Calculated properties

| compound | system | functional | remark | result |
|---|---|---|---|---|
| aqueous complexation reaction [Zr(H2PO4)(OH)(H2O)6]2+ + H3PO4 = [Zr(H2PO4)2(H2O)6]2+ + H2O | ligand, in any protonation state: phosphate | ωB97M-V/SMD//B3LYP-D4 with 12 explicit outer waters | not checked against measurements, and ωB97M-V/SMD's mean absolute error on binding constants is 2.5 log units | log10 of the equilibrium constant at 25 °C 3.3; standard Gibbs energy of reaction at 25 °C -18.8 kJ/mol |
| reaction of [TiO(H2O)5]²⁺ with C10H16N2O8 in water to give [Ti(C10H14N2O8)(H2O)2]²⁺ and 4 H2O | ligand, in any protonation state: ethylenediaminetetraacetate | ωB97M-V/SMD//B3LYP-D4 with no outer waters | not checked against measurements, and ωB97M-V/SMD's mean absolute error on binding constants is 9.3 log units | log10 of the equilibrium constant at 25 °C 8.1; standard Gibbs energy of reaction at 25 °C -46.3 kJ/mol |
| complex formation in water (C3H4O4 + [WO2(C3H2O4)(OH)2]²⁻ → [WO2(C3H2O4)2]²⁻ + 2 H2O) | ligand, in any protonation state: malonate | ωB97M-V/SMD//B3LYP-D4 with 12 explicit outer waters | not checked against measurements, and ωB97M-V/SMD's mean absolute error on binding constants is 2.5 log units | log10 of the equilibrium constant at 25 °C 2.1; standard Gibbs energy of reaction at 25 °C -12.1 kJ/mol |
| the aqueous equilibrium [WO3(OH)]⁻ + C2H5NO2 ⇌ [WO2(C2H4NO2)(OH)2]⁻ | ligand, in any protonation state: acetohydroxamate | DLPNO-CCSD(T)/CBS//B3LYP-D4 plus ωB97M-V/SMD solvation with no outer waters | not checked against measurements, and ωB97M-V/SMD's mean absolute error on binding constants is 9.3 log units | log10 of the equilibrium constant at 25 °C 3.0 |